DFT results

V_O defect in amorphous In-Ga oxide, In/Ga = 1/2, structure 7, 180 atoms per cell by HSE06 (relaxed in HSE06) + transition-state theory with r2SCAN prefactors (remark: a learned potential made the glass; not checked against measurements) => Arrhenius pre-exponential of the diffusivity as log10(D$_{0}$ in cm²/s), q = +2, T = 100–400 °C -0.9
H_i in amorphous In$_{2}$O$_{3}$, structure 2, 180 atoms per cell by r2SCAN + transition-state theory (remark: a learned potential made the glass; the activation energy is too high, to judge by measurements) => Arrhenius pre-exponential of the diffusivity as log10(D$_{0}$ in cm²/s), q = +1, T = 100–400 °C -1.2
H_i defect in amorphous Ga-Zn oxide, cation ratio Ga:Zn = 1:5, structure 7, 150 atoms per cell by HSE06 (relaxed in HSE06) + transition-state theory with r2SCAN prefactors (remark: a learned potential made the glass; the activation energy is too high, to judge by measurements) => Arrhenius pre-exponential of the diffusivity as log10(D$_{0}$ in cm²/s), q = +1, T = 100–400 °C -0.9